Computed values

Crystal  Space group  System  Functional  Remark  Result
NiIrSi2  Pmn2_1  (100) surface, d_slab = 5.2 Å  r2SCAN  doubtful: it includes the strain energy of another functional's geometry  E_surf 2.08 J/m2
NbTa7C2N2  Pm  -  r2SCAN  -  volume per atom 13.6 Å³/atom
C40 TaSi2  P6422  (0001) surface, 8.7 Å film  PBE  -  mean density of states in a window of roughly ±0.2 eV centred on EF 0.723 states/eV per atom
MnSiN2  Pna2_1  gallium replacing silicon, on 1 of 8 sublattice sites  PBEsol  doubtful: it includes the strain energy of another functional's geometry  ΔE_sub 2.38 eV